First-principles data

| Crystal | Space group | System | Method | Calculated energy gap [eV] |
|---|---|---|---|---|
| C18H16Se2 | P21/c | - | HSE06+D3(BJ) | 3.3 |
| C2H18CdN2O12S2 | P-1 | +1.6% biaxial strain in the (001) plane, other dimensions held | HSE06+D3 | 6.5 |